At the r2SCAN+rVV10 level, a wurtzite Ga0.67Sc0.33N(0001) capacitor with short-circuited Rh(111) electrodes (8 cation planes thick, ordered alloy with zigzag chains of the rarer cation, fcc Rh strained to fit the film, abrupt single-domain model, at the interface that the polarization points toward) (remark: not checked against measurements) shows a distance from the film's outermost cations to the electrode's first plane of 2.37 Å, a buckling of the electrode's first plane of 0.24 Å, a Bader charge of the nearer half of the electrode of -2.79 e/nm², a mean Bader charge of the film's outermost N of -1.63 e and a greatest height of the film's N beyond its outermost cations of -0.51 Å.
At the LAK on r2SCAN geometries level, an O atom (bonded to 4 Zn; 2.91 Å from the defect) at interstitial H (charge -1; as a hydroxyl; nearest metals Zn at 2.5 Å, In at 2.5 Å, Zn at 2.6 Å, In at 2.7 Å and Zn at 2.7 Å) in amorphous In-Zn oxide (In:Zn = 1:3) (remark: such values missed their lab check; a learned potential made the glass; it may ionize in a larger cell; metals trap two of the electrons, and in HSE06 such forms are almost never as stable as charge +1) shows a quadrupole coupling C_Q of ¹⁷O of 2.60 MHz.